Calculated properties

With HSE06, we obtain for substitutional carbon (C_O) with additional hydrogen near the a-HfO<sub>2</sub>/a-InGa<sub>3</sub>Zn<sub>2</sub>O<sub>8</sub> heterointerface (1.9 Å deep in a-InGa<sub>3</sub>Zn<sub>2</sub>O<sub>8</sub>, measured from interface 1) (remark: one site in one model; a metastable level; the glass itself may hold the carrier; this method missed its lab check) a transition level above valence band of amorphous InGa3Zn2O8 (0/-1) of 2.25 eV.